- gas-phase dissociative electron attachment e⁻ + Mn(MeCp)(CO) → Mn(MeCp)⁻ + CO: PBE0-D3(BJ)//ωB97X-D3(BJ) (remark: not checked against measurements) Eth (thermochemical, 0 K) 0.30 eV
- electron-induced dipolar dissociation of gaseous NbOBr₂ into Br⁻ and NbOBr⁺: r2SCAN-D4//ωB97X-D3(BJ) (remark: not checked against measurements) Eth (thermochemical, 0 K) 8.73 eV
- dissociative electron capture by gaseous CF₂ClBr to give CFClBr + F⁻: ωB97M-V//ωB97X-D3(BJ) (remark: not checked against measurements) Eth (thermochemical, 0 K) 1.58 eV
- gas-phase dissociative ionization e⁻ + SiMeEt → SiEt + CH3⁺ + 2 e⁻: ωB97M-V//ωB97X-D3(BJ) (remark: not checked against measurements) Eth (thermochemical, 0 K) 12.97 eV
- electron-impact cracking of InBr₃(CO) gas to InBr₂(CO)⁺ + Br + 2e⁻: CCSD(T)//ωB97X-D3(BJ) (remark: not checked against measurements) Eth (thermochemical, 0 K) 10.73 eV
- gas-phase dissociative ionization e⁻ + SnCl3(OiPr) → SnCl2(OiPr)⁺ + Cl + 2 e⁻: r2SCAN-D4//ωB97X-D3(BJ) (remark: not checked against measurements) Eth (thermochemical, 0 K) 11.63 eV
- gas-phase dissociative electron attachment e⁻ + ZrCl3(NHMe) → ZrCl3 + NHMe⁻: B2GP-PLYP-D3(BJ)//ωB97X-D3(BJ) (remark: not checked against measurements) Eth (thermochemical, 0 K) 3.77 eV
- dissociative electron capture by gaseous AlCl₂(NH₃) to give AlCl(NH₃) + Cl⁻: PBE0-D3(BJ)//ωB97X-D3(BJ) (remark: not checked against measurements) Eth (thermochemical, 0 K) 0.28 eV
- gas-phase dissociative ionization e⁻ + Ga(iPr)2 → Ga(iPr)⁺ + iPr + 2 e⁻: PBE0-D3(BJ)//ωB97X-D3(BJ) (remark: not checked against measurements) Eth (thermochemical, 0 K) 7.99 eV
- the gas-phase dissociative ionization e⁻ + SiCl2(PH3) → SiCl(PH3) + Cl⁺ + 2 e⁻: PBE0-D3(BJ)//ωB97X-D3(BJ) (remark: not checked against measurements) Eth (thermochemical, 0 K) 17.04 eV
- gas-phase dissociative electron attachment e⁻ + ZrCl3(Me-amd) → ZrCl3 + Me-amd⁻, Me-amd: N,N'-dimethylacetamidinato: ωB97M-V//ωB97X-D3(BJ) (remark: not checked against measurements) Eth (thermochemical, 0 K) 3.04 eV
- electron-impact cracking of MoF₃Cl₂ gas to MoF₃Cl⁺ + Cl + 2e⁻: CCSD(T)//ωB97X-D3(BJ) (remark: not checked against measurements; some of this molecule's thresholds have a large triples correction) Eth (thermochemical, 0 K) 11.76 eV